DFT results

Crystal & Space group & Case & Functional & Remark & Thermal conductivity (lattice part, 200 K) [W/mK] & Thermal conductivity (lattice part, 400 K) [W/mK] & Thermal conductivity (lattice part, 600 K) [W/mK] \\
\hline
3C-SiC & F-43m & Cl$_\text{C}$, charge +1, no free-carrier scattering, 1e20 defects/cm³ & HSE06 (partly with r2SCAN force constants) + T-matrix and Boltzmann transport & the same calculation in r2SCAN missed its lab check on dopants that give free carriers; the defect's scattering is probably a little low; may not be converged in the phonon mesh; from a small supercell, whose images affect the defect strongly & 369 & 189 & 133 \\